First-principles data

According to GAM, F6Mn [R-3] has a maximum local spin moment of 1.342 μ_B. At the DFT-r2SCAN level, CaLu2O4 [Fd-3m] (remark: doubtful) shows a reciprocal of the direction-averaged inverse hole effective mass of 1.768 mₑ. At the rVV10 level, MoNbSe4 [Pmmn] shows a mean atomic volume of 22.0 Å^3/atom. According to SG4, C10H4Bi2S2 [P21/c] (+2% biaxial strain in the (001) plane) has a mean density of states in a window of roughly ±0.4 eV centred on EF of 0.101 states/eV per atom.